Calculated properties

formula & symmetry & case & functional & result \\
\hline
tetragonal Ac4GeSe3 & I4/mmm & - & r2SCAN & ρ 7.76 g/cm3; decomposition energy ΔEd (compound minus competing phases) -3 meV atom⁻¹; E_coh per atom 5.13 eV atom⁻¹; DOS(EF) 0.38 per eV per atom \\
tetragonal YHf2Re6 & I41/amd & (112) face & r2SCAN & E_surf 2.91 J/m2 \\
LaSc7In8F48 & R3 & - & r2SCAN0 & calculated band gap Eg 9.28 eV \\
monoclinic Al3O4 & C2 & - & r2SCAN & E_form -3.03 eV atom⁻¹ \\
rhombohedral LiMgB3C3 & R-3c & (0001) face & r2SCAN & work function 3.08 eV \\
hexagonal Cu3Ta7O19 & P63/m & (10-10) face & r2SCAN & ionisation energy 6.26 eV \\
orthorhombic Mn2CoSn3 & Cmmm & - & r2SCAN & mean atomic volume 19.3 Å^3/atom \\
kyanite-type Al2GeO5 & P-1 & (001) surface & r2SCAN & ionisation energy 7.41 eV \\
Sc2HfTi2C4 & C2/m & - & r2SCAN & mean atomic volume 13.0 Å^3/atom \\
tetragonal Hf3Ru2Pb2 & I4/mmm & - & r2SCAN & ρ 12.82 g/cm3; decomposition energy ΔEd (compound minus competing phases) 115 meV atom⁻¹; E_coh per atom 5.74 eV atom⁻¹; DOS(EF) 0.74 per eV per atom \\
orthorhombic In2AlN3 & Imm2 & - & r2SCAN+rVV10 & E_form -0.61 eV atom⁻¹ \\
tetragonal NaNi2Ge2 & I-42m & (213) face & RPBE & H adsorption energy (RPBE) -0.55 eV; OH adsorption energy using the revised PBE functional of Hammer, Hansen and Nørskov -0.86 eV; difference in adsorption energy (H minus OH) calculated with the RPBE functional 0.31 eV \\
rhombohedral Au5In & R32 & (01-12) face & r2SCAN+rVV10 & work function 4.73 eV \\
HgZn13Ga2Al2S16Cl8 & P-4 & - & r2SCAN+rVV10 & E_form -1.09 eV atom⁻¹ \\
chalcopyrite ZnSiN2 & - & - & HSE06 & calculated direct band gap 4.77 eV \\
MoFeSi & F-43m & - & r2SCAN & mean atomic volume 13.9 Å^3/atom \\